Computed values

Task: estimate the r2SCAN+rVV10 result for CO-for-S substitution in a free-standing octahedral (1T) HfS₂ monolayer (remark: the same atoms are lower as another defect; not checked against measurements).
Answer: formation energy when neutral (from graphite, O2 gas and α-S) 1.54 eV

Q: What does rev-vdW-DF2 give for the F_Se defect in freestanding single-layer 2H-WSe₂ at −2% biaxial strain (remark: not checked against measurements)?
A: The formation energy when neutral (from F2 gas and solid Se) is -0.60 eV.

Q: What does HSE06 give for Mo on W's site in free-standing monolayer WS2 (2H) under 2% biaxial compression (remark: not checked against measurements)?
A: The formation energy when neutral (from bcc Mo and bcc W) is -0.21 eV.

Task: estimate the HSE06 result for freestanding 1T-SnSe₂ monolayer with one Pt adatom (remark: the adatom has sunk in, nearly as a split interstitial; a hybrid suits the metal reservoir poorly; not checked against measurements).
Answer: formation energy when neutral (from fcc Pt) 0.27 eV

Task: estimate the rev-vdW-DF2 result for a single F adatom on a free-standing 2H MoS₂ monolayer with 2% in-plane biaxial compression (remark: not checked against measurements).
Answer: formation energy when neutral (from F2 gas) -0.53 eV

Q: What does HSE06 give for NO-for-Se substitution in a free-standing octahedral (1T) PtSe₂ monolayer (remark: depends on the cell's size; a hybrid suits the metal reservoir poorly; not checked against measurements)?
A: The formation energy when neutral (from N2 gas, O2 gas and solid Se) is 1.96 eV.

Q: What does HSE06 give for freestanding 1T-HfSe₂ monolayer with one N adatom (remark: the same atoms are lower as another defect; not checked against measurements)?
A: The formation energy when neutral (from N2 gas) is 3.42 eV.

Q: What does HSE06 give for Si on Se's site in free-standing monolayer PdSe2 (pentagonal) (remark: a hybrid suits the metal reservoir poorly; not checked against measurements)?
A: The formation energy when neutral (from diamond-structure Si and solid Se) is 0.68 eV.

Task: estimate the rev-vdW-DF2 result for Al_P in free-standing monolayer phosphorene (remark: not checked against measurements).
Answer: formation energy when neutral (from fcc Al and black P) 0.16 eV and formation energy when neutral (with P from the monolayer itself and the rest from the elements) 0.26 eV

Task: estimate the HSE06 result for F_S point defect in unsupported puckered 2D SnS (remark: not checked against measurements).
Answer: formation energy when neutral (from F2 gas and α-S) -1.22 eV

Task: estimate the rev-vdW-DF2 result for Zn on In's site beside a vacancy of Se in free-standing monolayer InSe (remark: a lower bound, as the guest's own compounds aren't counted; not checked against measurements).
Answer: formation energy when neutral (In-rich, with Zn from hcp Zn) 1.48 eV and formation energy when neutral (Se-rich, with Zn from hcp Zn) 1.48 eV